First-principles data

Task: estimate the DFT-PBEsol result for the neutral helium interstitial (He$_{i}$) in YPdAs (#129) (24-atom cell, from the pure elements).
Answer: formation energy 1.69 eV

Q: What does DFT-HSE06 give for the neutral scandium vacancy (V$_{Sc}$) in MgSc$_{2}$Pd$_{3}$ (#123) (24-atom cell, from the pure elements) (remark: doubtful: it includes the strain energy of another functional's geometry)?
A: The formation energy is 2.79 eV.

Q: What does DFT-HSE06 give for a neutral O vacancy (site 3 of 3) in LaInO3 (P21/m) (30-atom cell, from the pure elements)?
A: The formation energy is 3.91 eV.

Q: What does DFT-HSE06 give for the neutral oxygen interstitial (O$_{i}$) in MgZr$_{3}$N (#47) (30-atom cell, from the pure elements) (remark: doubtful: it includes the strain energy of another functional's geometry)?
A: The formation energy is -4.69 eV.